DFT results

With PBE0-D3(BJ)//ωB97X-D3(BJ), we obtain for dissociative electron attachment to gas-phase CHBrI2 yielding I⁻ and CHBrI (remark: not checked against measurements) a thermochemical threshold energy at 0 K of -1.11 eV.
With ωB97M-V//ωB97X-D3(BJ), we obtain for fragmentation of a free Zn(CF3) molecule into Zn⁺ + CF3⁻ by inelastic electron scattering (remark: not checked against measurements) a thermochemical threshold energy at 0 K of 8.33 eV.
Calculations on the gas-phase dissociative electron attachment e⁻ + InPhCl2 → InCl2⁻ + Ph with ωB97M-V//ωB97X-D3(BJ) (remark: not checked against measurements) yield a thermochemical threshold energy at 0 K of -0.17 eV.
With PBE0-D3(BJ)//ωB97X-D3(BJ), we obtain for the gas-phase ion-pair formation e⁻ + Si(NH2)(NMe2) → Si(NMe2)⁺ + NH2⁻ + e⁻ (remark: not checked against measurements) a thermochemical threshold energy at 0 K of 10.06 eV.
Calculations on the MoCl4(AsH3) + Cl⁺ + 2e⁻ channel in the electron ionization of gas-phase MoCl5(AsH3) with ωB97M-V//ωB97X-D3(BJ) (remark: not checked against measurements) yield a thermochemical threshold energy at 0 K of 14.60 eV.
Calculations on dissociative electron attachment to gas-phase GeFCl2 yielding GeFCl⁻ + Cl with ωB97M-V//ωB97X-D3(BJ) (remark: not checked against measurements) yield a thermochemical threshold energy at 0 K of 0.65 eV.
With PBE0-D3(BJ)//ωB97X-D3(BJ), we obtain for dissociative ionization of gas-phase CHF2I by electron impact to give CHF2⁺ + I + 2e⁻ a thermochemical threshold energy at 0 K of 10.98 eV.
Calculations on dissociative electron attachment to gas-phase NiOF yielding NiF⁻ + O with r2SCAN-D4//ωB97X-D3(BJ) (remark: not checked against measurements; a ground state's spin is unsure) yield a thermochemical threshold energy at 0 K of 2.98 eV.
Calculations on the gas-phase dissociative electron attachment e⁻ + TaEtCl3 → TaEtCl2⁻ + Cl with PBE0-D3(BJ)//ωB97X-D3(BJ) (remark: not checked against measurements; a ground state's spin is unsure) yield a thermochemical threshold energy at 0 K of 3.73 eV.
Calculations on the gas-phase dissociative electron attachment e⁻ + InHMeCl → InMeCl⁻ + H with r2SCAN-D4//ωB97X-D3(BJ) (remark: not checked against measurements) yield a thermochemical threshold energy at 0 K of 0.77 eV.
With PBE0-D3(BJ)//ωB97X-D3(BJ), we obtain for the gas-phase dissociative electron attachment e⁻ + Cu(acac)(SMe2) → Cu(acac)⁻ + Me2S (acac: acetylacetonato) (remark: not checked against measurements) a thermochemical threshold energy at 0 K of 0.95 eV.
Calculations on the dipolar dissociation (DD) channel e⁻ + MoCl4I → I⁻ + [MoCl4]⁺ + e⁻ (gas phase) with CCSD(T)//ωB97X-D3(BJ) (remark: not checked against measurements; some of this molecule's thresholds have a large triples correction) yield a thermochemical threshold energy at 0 K of 6.50 eV.